Simulation summary

Calculations on the tin hafnium oxide SnHf3O8 [Immm] with HSE06+BSE yield a refractive index at 589 nm including excitonic effects of 2.054.

With DFT-PBEsol, we obtain for RbKH2F4 [I422] (at p = 8 GPa) a wavenumber of the lowest-lying optical phonon at the Brillouin zone centre (negative if imaginary) of 53.83 cm-1, an average high-frequency dielectric constant of 2.122, a polarization-averaged long-wavelength refractive index of 1.457 and a n_e − n_o of -0.017.

Calculations on intermetallic Ta5Ru [Cmmm] ([100] axis strained uniaxially by +4.5%) with hybrid DFT (HSE06) yield a calculated electronic band gap of 0.00 eV.

Calculations on tantalum disilicide (TaSi2) [Fddd] ([100], [001] shear strain component = +6.75%) with HISS yield a wavenumber of the lowest-lying optical phonon at the Brillouin zone centre (negative if imaginary) of 152.6 cm-1.

In the lab, unstrained ZrO2 (phase not stated) shows an electronic permittivity of 4.8 (refractive index squared) and a refractive index of 2.19 (average index). Calculations on zirconia (ZrO2) [Pca21] ([001], [010] shear strain component = +3.6%) with DFT-PBEsol yield a wavenumber of the lowest-lying optical phonon at the Brillouin zone centre (negative if imaginary) of 119.0 cm-1, an average high-frequency dielectric constant of 5.526 and a polarization-averaged long-wavelength refractive index of 2.351.

Calculations on In3GaSeS3 [Pm] (-2% biaxial strain in the (001) plane) with DFT (r2SCAN) yield a cell volume per atom of 23.9 Å³/atom.

With PET-OMat-S (machine-learned potential), we obtain for Al2B2As3P [Pm] a speed of sound (longitudinal, polycrystalline) of 6.636 km/s, a v_t (polycrystal) of 3.900 km/s and a Debye temperature from elastic constants of 494.2 K.

Calculations on Ga2Ag2SSe3 [C2] with HISS yield a cell volume per atom of 23.9 Å³/atom.

Calculations on intermetallic BaAuZn2 [R3m] with DFT-PBEsol yield a formation energy per atom of -0.38 eV/atom.

With DFT-PBEsol, we obtain for Ag2CdSiS4 [Pmn21] a cell volume per atom of 21.5 Å³/atom.

With DFT (r2SCAN), we obtain for the lead tin sulfide PbSnS2 [R-3m] ((0001) biaxial strain, ε = +1%) a cell volume per atom of 25.8 Å³/atom.

Calculations on the gallium aluminum oxide Ga2Al3O8 [C2/m] with SevenNet-0 (machine-learned potential) yield a formation energy per atom of -2.41 eV/atom.

Calculations on TaN2F4 [P-1] (+3% [001] uniaxial strain, lateral dimensions fixed) with rVV10 yield a wavenumber of the lowest-lying optical phonon at the Brillouin zone centre (negative if imaginary) of 14.09 cm-1.

Calculations on Tl4H3F [I4/mmm] with DFT (r2SCAN) yield a mean density of states in a window of roughly ±0.2 eV centred on E_F of 0.148 states/eV per atom.

Calculations on YSc3Al4Sn4 [Cm] with DFT (r2SCAN) yield a formation energy per atom of -0.46 eV/atom.

Calculations on intermetallic Ag3Au5 [Amm2] with hybrid DFT (HSE06) yield a mean density of states in a window of roughly ±0.4 eV centred on E_F of 0.255 states/eV per atom, a highest phonon frequency at q = 0 for the cell used in the calculation of 156.0 cm-1 and an alloy formation energy referenced to the P63/mmc phases of gold and silver of -54.75 meV/atom.

Calculations on the barium magnesium oxide BaMgO2 [P4/nmm] with DFT-PBEsol yield a m_e* of 0.49 m_0.

With PET-OMat-S (machine-learned potential), we obtain for the lanthanum yttrium indium sulfide LaYIn2S6 [Pmn21] a formation energy per atom of -1.32 eV/atom.

Calculations on the cobalt aluminum oxide CoAlO3 [R-3] (keeping the TiAlO3 lattice) with DFT-PBEsol (remark: without LO-TO splitting) yield a highest phonon wavenumber at q = 0 (without LO–TO splitting) of 608 cm-1.

With GW (G₀W₀@HSE06), we obtain for HfBaAs2O8 [C2/m] a calculated minimum vertical band gap of 7.291 eV.

Calculations on intermetallic MgIr2Sn2 [P-3m1] ((11-20) biaxial strain, ε = -0.75%) with HISS+SOC yield a calculated electronic band gap of 0.00 eV.

Experiment gives HgS (P3221) a band gap of 2.0 eV (α (cinnabar, hexagonal)). With revPBE0, we obtain for alpha-mercury sulfide a calculated minimum vertical band gap of 3.061 eV.

Calculations on Si3GeC6 [Cm] ((100) biaxial strain, ε = -0.75%) with hybrid DFT (HSE06) yield a wavenumber of the lowest-lying optical phonon at the Brillouin zone centre (negative if imaginary) of 173.1 cm-1.

With DFT (LDA), we obtain for intermetallic Nb4CuIn [I422] a mean density of states in a window of roughly ±0.4 eV centred on E_F of 0.944 states/eV per atom.

With hybrid DFT (HSE06), we obtain for Cu2Al2SeS3 [C2] (-1% uniaxial strain along [010]) (remark: without LO-TO splitting) a highest phonon wavenumber at q = 0 (without LO–TO splitting) of 440 cm-1.

With DFT (r2SCAN), we obtain for Na2InYI6 [R3] (on the lattice of Na2InBiI6) a wavenumber of the lowest-lying optical phonon at the Brillouin zone centre (negative if imaginary) of 31.21 cm-1.

Calculations on Pb3S2BrCl [Cm] with DFT (r2SCAN) yield a mean separation ⟨d⟩ between bromine and its 4 closest neighbors of 3.190 Å and a mean separation ⟨d⟩ between chlorine and its 4 closest neighbors of 3.091 Å.

With Stillinger-Weber (force field), we obtain for Zn3Hg2S2Te3 [R3m] a wavenumber of the lowest-lying optical phonon at the Brillouin zone centre (negative if imaginary) of 28.80 cm-1.

Calculations on CdZn4Se2Te3 [R3m] with rMS-RPBEl yield a m_e* of 0.10 m_0.

With DFT (r2SCAN), we obtain for Ta3Co2In3 [P-62m] a mean density of states in a window of roughly ±0.2 eV centred on E_F of 0.360 states/eV per atom, an electron spin polarization in an energy window around E_F of -5.72 % and a largest on-site spin moment of 1.183 μB.

Calculations on the zinc germanide ZnGe [Cmc21] with optB88-vdW yield an average v_F of 8.332 10⁵ m/s.

With DFT-PBEsol, we obtain for InGa5P6 [Pmm2] a wavenumber of the lowest-lying optical phonon at the Brillouin zone centre (negative if imaginary) of 61.39 cm-1, an average high-frequency dielectric constant of 10.82, a mean phonon thermal conductivity κ_ph at a temperature of 300 K of 43.59 W/m·K, a directionally averaged lattice thermal conductivity at 300 K without isotope scattering of 45.76 W/m·K and a polarization-averaged long-wavelength refractive index of 3.289.